First-principles data

Task: estimate the r2SCAN with spin-orbit coupling result for LuYCl6 [R3].
Answer: r2SCAN spin splitting at the valence band maximum 0.000 meV, valence-band-edge Rashba constant calculated with r²SCAN 0.01 eV Å, conduction-band-edge spin splitting calculated with r²SCAN 2 meV, αR (CBM, r2SCAN) 0.02 eV Å and r2SCAN VBM valley splitting 0.000 meV

Task: estimate the r2SCAN with spin-orbit coupling result for Bi2ZnTiO6 [P4mm].
Answer: r2SCAN spin splitting at the valence band maximum 0.000 meV, valence-band-edge Rashba constant calculated with r²SCAN 0.04 eV Å, conduction-band-edge spin splitting calculated with r²SCAN 20 meV, αR (CBM, r2SCAN) 0.41 eV Å and uniaxial spin fraction at the CB edge (r2SCAN) 50 %

Task: estimate the r2SCAN with spin-orbit coupling result for CuBe2AlSe4 [Pc].
Answer: r2SCAN spin splitting at the valence band maximum 0.000 meV, valence-band-edge Rashba constant calculated with r²SCAN 0.02 eV Å, conduction-band-edge spin splitting calculated with r²SCAN 0.000 meV, αR (CBM, r2SCAN) 0.03 eV Å and r2SCAN VBM valley splitting 0.000 meV

Task: estimate the r2SCAN with spin-orbit coupling result for AgBiOI2 [P4/nmm].
Answer: r2SCAN spin splitting at the valence band maximum 0.000 meV, valence-band-edge Rashba constant calculated with r²SCAN 0.00 eV Å, conduction-band-edge spin splitting calculated with r²SCAN 0.000 meV, αR (CBM, r2SCAN) 0.00 eV Å and r2SCAN VBM valley splitting 0.000 meV

Task: estimate the r2SCAN with spin-orbit coupling result for Hg3Te2I2 [I213].
Answer: r2SCAN spin splitting at the valence band maximum 41 meV, conduction-band-edge spin splitting calculated with r²SCAN 1 meV and r2SCAN VBM valley splitting 41 meV

Task: estimate the r2SCAN with spin-orbit coupling result for TeOBr2Cl2 [P1].
Answer: r2SCAN spin splitting at the valence band maximum 80 meV, valence-band-edge Rashba constant calculated with r²SCAN 0.32 eV Å, uniaxial share of the spin texture around the valence band maximum, calculated with r2SCAN 99 %, overall single-axis fraction of the VBM spin texture (r2SCAN) 99 % and conduction-band-edge spin splitting calculated with r²SCAN 110 meV

Q: What does r2SCAN with spin-orbit coupling give for NaBaBi [P-62m]?
A: The r2SCAN spin splitting at the valence band maximum is 0.000 meV, the valence-band-edge Rashba constant calculated with r²SCAN is 0.00 eV Å, the conduction-band-edge spin splitting calculated with r²SCAN is 0.000 meV, the αR (CBM, r2SCAN) is 0.00 eV Å and the r2SCAN VBM valley splitting is 0.000 meV.

Q: What does r2SCAN with spin-orbit coupling give for Ra2CdBi2 [Ibam]?
A: The r2SCAN spin splitting at the valence band maximum is 0.000 meV, the valence-band-edge Rashba constant calculated with r²SCAN is 0.00 eV Å, the conduction-band-edge spin splitting calculated with r²SCAN is 0.000 meV, the αR (CBM, r2SCAN) is 0.00 eV Å and the r2SCAN VBM valley splitting is 0.000 meV.

Q: What does r2SCAN with spin-orbit coupling give for BiTeF [P63mc]?
A: The r2SCAN spin splitting at the valence band maximum is 250 meV, the conduction-band-edge spin splitting calculated with r²SCAN is 782 meV and the r2SCAN VBM valley splitting is 0.000 meV.

Task: estimate the r2SCAN with spin-orbit coupling result for HgPdF4 [I4/mcm].
Answer: r2SCAN spin splitting at the valence band maximum 0.000 meV, valence-band-edge Rashba constant calculated with r²SCAN 0.00 eV Å, conduction-band-edge spin splitting calculated with r²SCAN 0.000 meV, αR (CBM, r2SCAN) 0.00 eV Å and r2SCAN VBM valley splitting 0.000 meV

Task: estimate the r2SCAN with spin-orbit coupling result for bismuthinite (Bi2S3) [Pnma].
Answer: r2SCAN spin splitting at the valence band maximum 0.000 meV, valence-band-edge Rashba constant calculated with r²SCAN 0.00 eV Å, conduction-band-edge spin splitting calculated with r²SCAN 0.000 meV, αR (CBM, r2SCAN) 0.00 eV Å and r2SCAN VBM valley splitting 0.000 meV

Q: What does r2SCAN with spin-orbit coupling give for Li7Sn3Te3I7 [P4/mmm]?
A: The r2SCAN spin splitting at the valence band maximum is 0.000 meV, the valence-band-edge Rashba constant calculated with r²SCAN is 0.00 eV Å, the conduction-band-edge spin splitting calculated with r²SCAN is 0.000 meV, the αR (CBM, r2SCAN) is 0.00 eV Å and the r2SCAN VBM valley splitting is 0.000 meV.